Calculated properties

Crystal; Space group; System; Theory; Remark; Work function φ [eV]; observed
TaIrSi2; No. 31; (100) slab, d_slab = 10.3 Å; revPBE; -; 4.3; -
VSi2; -; (0001) thin film, around 8 angstroms thick, outermost vanadium swapped out for tungsten; PW91; -; 4.4; -
lautite (CuAsS); -; (010) slab, d_slab = 7.5 Å; DFT-PBEsol; -; 5.0; -
FeB-type TiSi; No. 62; (010) slab, d_slab = 5.4 Å; DFT-PBE; -; 4.1; -
Ti2Nb3CN4; No. 71; (010) slab, d_slab = 8.6 Å; DFT-PBE; -; 3.1; -
ZnAg3; No. 194; (0001) slab, d_slab = 9.3 Å; DFT (LDA); doubtful; 5.0; -
ZrTaN2; C2/m; (010) surface, 6.1 Å film; DFT-r2SCAN; -; 3.8; -
GeNiSi; No. 216; (110) slab, d_slab = 4.0 Å; AM05; -; 4.4; -
SbAsP2; P1; sheet, 4 layers; PBE+D3; doubtful; 3.8; -
Cu; -; (001) thin film, around 7 angstroms thick, outermost copper swapped out for ruthenium; DFT-PBEsol; -; 5.4; -
AgAl; No. 187; (11-20) slab, d_slab = 8.8 Å; DFT-PBEsol; -; 4.2; -
TaB2; -; (11-20) film, about 9 Å thick; DFT (LDA); -; 5.2; -
rocksalt InN; No. 225; (001) slab, d_slab = 9.3 Å; optB88-vdW; doubtful; 4.4; -
AlSb; No. 216; (110) slab, d_slab = 6.5 Å; DFT-PBE; -; 4.8; work function = 4.86 eV (single crystal, (110) face, 300 K)
WC-type TaC; -; (11-20) slab, d_slab = 6.0 Å; DFT-PBEsol; -; 4.0; TaC (Fm-3m): work function = 3.8 eV
Fe2CoNi; No. 44; (100) slab, d_slab = 7.4 Å; DFT (LDA); -; 4.6; -
YTaC2; R-3m; (11-20) surface, 4.9 Å film; RPBE; -; 3.3; -
VSeTe; No. 164; nanosheet, 3-layer; DFT (LDA); doubtful; 5.5; -
TiNiGe2; No. 31; (010) slab, d_slab = 11.5 Å; DFT-PBEsol; -; 4.1; -
ordered W0.5Mo0.5C; No. 44; (100) slab, d_slab = 8.8 Å; DFT-PBE; -; 4.5; -
Ni3Sn3Bi; No. 8; (010) slab, d_slab = 6.1 Å; r2SCAN+rVV10; -; 4.5; -
face-centered tetragonal In; -; (001) slab, d_slab = 18.3 Å; optB88-vdW; -; 3.8; In (I4/mmm): work function = 4.09 eV (polycrystal, photoelectric effect)
PbGeCTe; No. 156; nanosheet, 3-layer; rev-vdW-DF2; doubtful; 4.3; -
ordered Zr0.5Ti0.5Te2; No. 10; nanosheet, 2-layer; PBE+D3(BJ); -; 4.9; -
AuCu; No. 187; (11-20) slab, d_slab = 8.6 Å; DFT-PBE; -; 4.8; -
VMoN2; No. 194; (11-20) slab, d_slab = 6.9 Å; AM05; -; 3.9; -
CrB-type MoB; -; (001) slab, d_slab = 7.7 Å; WC; -; 4.4; -
Pt5NiGe3Si; No. 38; (010) slab, d_slab = 6.9 Å; DFT-PBEsol; -; 4.9; -
GeSi4C; No. 8; (010) slab, d_slab = 5.4 Å; DFT-PBEsol; -; 5.1; -
Hf2Mo2CN; Cmmm; (100) surface, 3.5 Å film; DFT-PBEsol; -; 4.0; -
SnTiSe4; -; nanosheet; rSCAN; -; 5.9; -
AlCu; No. 123; (110) slab, d_slab = 6.0 Å; DFT-r2SCAN; -; 4.6; -